{"formula": "vacancy-ordered double perovskite rubidium hexabromotellurate", "sg": "Fm-3m, No. 225", "case": "neutral Br vacancy (V_Br), simulation box of 36 atoms", "xc": "r2SCAN", "mean outward NN displacement Δr around the defect [Å]": -0.290, "max. displacement of host atoms [Å]": 0.290}
{"formula": "W2SSe3", "sg": "P3m1, No. 156", "case": "neutral W vacancy (V_W) (next to 3 S and 3 Se), simulation box of 24 atoms", "xc": "PBE+D3(BJ)", "mean outward NN displacement Δr around the defect [Å]": -0.015, "max. displacement of host atoms [Å]": 0.119}
{"formula": "Sn2S3Se", "sg": "Imm2", "case": "neutral Sn vacancy (next to 5 S and 1 Se), 24-atom cell", "xc": "PBEsol", "mean outward NN displacement Δr around the defect [Å]": -0.367, "max. displacement of host atoms [Å]": 2.241}
{"formula": "TlAlSSe", "sg": "R3m, No. 160", "case": "neutral Se vacancy (V_Se), simulation box of 28 atoms", "xc": "PBEsol", "mean outward NN displacement Δr around the defect [Å]": 0.262, "max. displacement of host atoms [Å]": 0.264}
{"formula": "trirutile-type magnesium tantalate", "case": "neutral O vacancy (V_O) (site 1 of 2), simulation box of 36 atoms", "xc": "PBEsol", "mean outward NN displacement Δr around the defect [Å]": -0.040, "max. displacement of host atoms [Å]": 0.195}
{"formula": "Ga2TeSe", "sg": "P-6m2, No. 187", "case": "neutral Se-on-Te antisite (Se_Te), simulation box of 32 atoms", "xc": "PBE+D3(BJ)", "mean outward NN displacement Δr around the defect [Å]": -0.065, "max. displacement of host atoms [Å]": 0.065}
{"formula": "Li5ScN2Te", "sg": "P4/mmm, No. 123", "case": "neutral Li vacancy (V_Li) (10-fold site), simulation box of 36 atoms", "xc": "LDA", "mean outward NN displacement Δr around the defect [Å]": 0.105, "max. displacement of host atoms [Å]": 0.105}
{"formula": "WMoS4", "sg": "P-6m2", "case": "neutral S vacancy (next to 3 Mo), 24-atom cell", "xc": "PBE+D3(BJ)", "mean outward NN displacement Δr around the defect [Å]": -0.026, "max. displacement of host atoms [Å]": 0.038}
{"formula": "SrHfRu2Si2 (strontium hafnium ruthenium silicide)", "sg": "P4mm, No. 99", "case": "neutral Hf vacancy (V_Hf), simulation box of 24 atoms", "xc": "PBE", "mean outward NN displacement Δr around the defect [Å]": -0.014, "max. displacement of host atoms [Å]": 0.121}
{"formula": "PbSnSTe", "sg": "R3m, No. 160", "case": "neutral Sn vacancy (V_Sn), simulation box of 28 atoms", "xc": "PBE", "mean outward NN displacement Δr around the defect [Å]": 0.079, "max. displacement of host atoms [Å]": 0.296}
{"formula": "Ga4Se3S", "sg": "P3m1, No. 156", "case": "neutral Se-on-S antisite (Se_S), simulation box of 32 atoms", "xc": "PBE+D3(BJ)", "mean outward NN displacement Δr around the defect [Å]": 0.041, "max. displacement of host atoms [Å]": 0.041}
{"formula": "Ge7Si5", "sg": "P1, No. 1", "case": "neutral Ge vacancy (V_Ge) (site 7 of 7), simulation box of 24 atoms", "xc": "PBE", "mean outward NN displacement Δr around the defect [Å]": -0.164, "max. displacement of host atoms [Å]": 0.313}
{"formula": "ZrTa2C3 (zirconium tantalum carbide)", "sg": "P-3m1, No. 164", "case": "neutral C vacancy (V_C) (next to 3 Ta and 3 Zr), simulation box of 24 atoms", "xc": "r2SCAN", "mean outward NN displacement Δr around the defect [Å]": 0.059, "max. displacement of host atoms [Å]": 0.079}
{"formula": "Ta3VO10", "sg": "P-4", "case": "neutral Ta vacancy (4-fold site), 28-atom cell", "xc": "PBEsol", "mean outward NN displacement Δr around the defect [Å]": -0.339, "max. displacement of host atoms [Å]": 0.994}
{"formula": "intermetallic TiNbRu4Al2", "sg": "R-3m, No. 166", "case": "neutral Ru vacancy (V_Ru) (next to 4 Al, 3 Nb and 1 Ti), simulation box of 32 atoms", "xc": "PBE", "mean outward NN displacement Δr around the defect [Å]": -0.037, "max. displacement of host atoms [Å]": 0.074}
{"formula": "In4P2AsSb", "sg": "Pmm2, No. 25", "case": "neutral As-on-In antisite (As_In) (next to 2 P and 2 Sb), simulation box of 32 atoms", "xc": "PBEsol", "mean outward NN displacement Δr around the defect [Å]": -0.042, "max. displacement of host atoms [Å]": 0.148}
{"formula": "Ga5AlAs6", "sg": "Pm", "case": "neutral As vacancy (site 4 of 6), 24-atom cell", "xc": "r2SCAN", "mean outward NN displacement Δr around the defect [Å]": -0.128, "max. displacement of host atoms [Å]": 0.478}
{"formula": "HfZr2CN2", "sg": "P3m1, No. 156", "case": "neutral Zr vacancy (V_Zr) (next to 6 N), simulation box of 24 atoms", "xc": "r2SCAN", "mean outward NN displacement Δr around the defect [Å]": 0.115, "max. displacement of host atoms [Å]": 0.117}
{"formula": "SnSiGe2", "sg": "Cm, No. 8", "case": "neutral Ge-on-Si antisite (Ge_Si) (site 3 of 3), simulation box of 36 atoms", "xc": "PBEsol", "mean outward NN displacement Δr around the defect [Å]": 0.043, "max. displacement of host atoms [Å]": 0.046}
{"formula": "TlGaGe2Te2", "sg": "R3m, No. 160", "case": "neutral Ge-on-Tl antisite (Ge_Tl), simulation box of 24 atoms", "xc": "PBE+D3(BJ)", "mean outward NN displacement Δr around the defect [Å]": -0.139, "max. displacement of host atoms [Å]": 0.199}
{"formula": "diniobium carbide", "sg": "P-3m1, No. 164", "case": "neutral C vacancy (V_C), 27-atom simulation cell, -1% equibiaxial strain parallel to (0001)", "xc": "PBEsol", "mean outward NN displacement Δr around the defect [Å]": 0.039, "max. displacement of host atoms [Å]": 0.045}
{"formula": "MgZnO2 (magnesium zinc oxide)", "sg": "P3m1, No. 156", "case": "neutral Zn vacancy (V_Zn) (site 1 of 3), simulation box of 36 atoms", "xc": "PBEsol", "mean outward NN displacement Δr around the defect [Å]": 0.252, "max. displacement of host atoms [Å]": 0.258}
{"formula": "TiTaN2 (titanium tantalum nitride)", "sg": "P-3m1, No. 164", "case": "neutral Ti vacancy (V_Ti), simulation box of 36 atoms", "xc": "PBE", "mean outward NN displacement Δr around the defect [Å]": 0.118, "max. displacement of host atoms [Å]": 0.186}
{"formula": "InGaAl2N4 (indium gallium aluminum nitride)", "sg": "P-42m, No. 111", "case": "neutral Ga-on-In antisite (Ga_In), simulation box of 32 atoms", "xc": "r2SCAN", "mean outward NN displacement Δr around the defect [Å]": -0.147, "max. displacement of host atoms [Å]": 0.147}